Calculated properties

ClCs2I5Sn in No. 107 | r2SCAN+rVV10 shifted to the HSE06 gap | long-wavelength refractive index 2.11 | electronic contribution to the dielectric constant 4.46 | n(589 nm) 2.21 | long-wavelength birefringence 0.057 | birefringence at 589 nm 0.120 | direct optical absorption onset E_onset at 1 μm⁻¹ 1.41 eV
Pt2O3 in Cmmm | r2SCAN | mean atomic volume 11.8 Å^3/atom
Ag2HfTe3 in No. 11 | r2SCAN+rVV10 | mean atomic volume 28.4 Å^3/atom
L12 LaTl3 | r2SCAN | bulk modulus 50 GPa
C14H26MgO20S2 in No. 2 | r2SCAN+rVV10 | electron effective mass for density of states calculations 12 mₑ | effective density of states at the conduction band edge at 300 K 9.9e+20 cm⁻³ | energy offset of the second conduction band from the first 0.03 eV | hole effective mass 6.7 mₑ | density-of-states mass m_d* for holes 7.9 mₑ | valence-band effective DOS at 300 K 5.6e+20 cm⁻³
BiCuYb in No. 194 | r2SCAN | ρλ along the worst axis 107 ×10⁻¹⁶ Ω m²
CePt6Th in No. 123 | r2SCAN | distance between the nearest cerium and platinum atoms 2.95 Å | NN Pt–Pt separation 2.95 Å | distance between the nearest thorium and platinum atoms 2.96 Å
BiInSe3 in R3m | r2SCAN+rVV10 | electron effective mass for density of states calculations 0.86 mₑ | effective density of states at the conduction band edge at 300 K 2e+19 cm⁻³ | energy offset of the second conduction band from the first 1.27 eV | hole effective mass 0.57 mₑ | density-of-states mass m_d* for holes 1.5 mₑ | valence-band effective DOS at 300 K 4.6e+19 cm⁻³